- Si2H2Cl4 in P21/c, no. 14, 2 GPa: rVV10 volume 20 Å3/atom
- Sn2PtTe6 in P-3m1, no. 164, -3.6% isotropic strain within the (10-10) plane: r²SCAN+rVV10 volume 28 Å3/atom
- rock-salt zirconium nitride, under +2.25% shear between [001] and [110]: r2SCAN ⟨d_NN⟩ 2.294 angstrom, min. Zr–1NN distance 2.294 angstrom, maximum first-shell bond length around zirconium 2.294 angstrom
- Rb3CoH6 in Fm-3m, no. 225: r2SCAN cell parameter a 8.498 angstrom, density 3.478 g/cm³, ⟨d_NN⟩ 1.971 angstrom